Computed values

Al₆Ir₅ (space group C2/m, No. 12)
functional: HISS
DOS within ~0.4 eV of E_F: 0.184 states/eV per atom

A15 Mo, (001) slab, 10.6 Å thin film
functional: MS0
work function Φ: 4.09 eV
observed: Mo (Im-3m): work function 4.4 eV (single crystal, (001) face)

InGa2BAs4 (space group Cm), (010) surface, 7.8 Å film
functional: DFT (PBEsol)
electron affinity (EA): 4.21 eV

Ni₇Ti (space group Fm3̄m, No. 225), neutral vacancy on the Ni sublattice (V_Ni) (next to 10 Ni and 2 Ti), 32-atom supercell
functional: r²SCAN+rVV10
DOS within ~0.4 eV of E_F: 0.954 states/eV per atom
spin polarization near the Fermi level: -60.76 %
total spin moment per cell: 11.92 Bohr magnetons
largest atomic spin magnetic moment: 0.981 Bohr magnetons

ordered Sb₂S₁.₅Se₀.₅Te (space group Cm, No. 8)
functional: HSE06+D3(BJ)
calculated max. energy gap near E_F: 0.502 eV
calculated E_LUMO − E_HOMO: 0.502 eV

MgO₈Ta₂Zr (space group P2, No. 3), N replacing O (N_O) (site 2 of 4), 1 out of 16
functional: optB88-vdW
remark: doubtful
calculated max. energy gap near E_F: 2.457 eV

Pd₇V₅ (space group C2/m, No. 12), (100) slab, 8.1 Å thin film
functional: DFT (PBEsol)
specific surface energy: 2.44 J m⁻²

ISSb (space group C2/m, No. 12), neutral Sb-on-I antisite defect (Sb_I), 36-atom supercell, referenced to the pure elements
functional: r²SCAN+D3(BJ)
E_form: 2.57 eV

Ga₅NaS₉ (space group P1, No. 1), small pair separation
functional: hybrid DFT (HSE06)
calculated max. energy gap near E_F: 2.012 eV
calculated E_LUMO − E_HOMO: 2.012 eV

Ga3AlN2P2 (space group Amm2), Zn substituting for Ga (site 1 of 2), 1 in 18
functional: DFT (PBEsol)
ΔE_sub: 0.70 eV

AgBa₂In₄Zn₃ (space group C222, No. 21), Cd replacing In (Cd_In) (site 2 of 3), 1 out of 12
functional: HISS
DOS within ~0.4 eV of E_F: 0.449 states/eV per atom

Ge (space group I4/mmm, No. 139)
functional: rSCAN
DOS within ~0.4 eV of E_F: 0.434 states/eV per atom

InSn3Se4 (space group P4/mmm), (110) surface, 5.9 Å film
functional: DFT-LDA
remark: doubtful
work function Φ: 4.49 eV

CGe₇Si₈ (space group Pmm2, No. 25), neutral vacancy on the Ge sublattice (V_Ge) (site 3 of 5), 32-atom supercell
functional: hybrid DFT (HSE06)
calculated E_LUMO − E_HOMO: 0.000 eV

Rb2AgRhCl6 (space group P-3m1)
functional: DFT-LDA
calculated band gap: 1.24 eV

IrNb₃ (space group Pm3̄n, No. 223), Ni replacing Ir (Ni_Ir), 1 out of 8
functional: hybrid DFT (HSE06)
DOS within ~0.4 eV of E_F: 0.540 states/eV per atom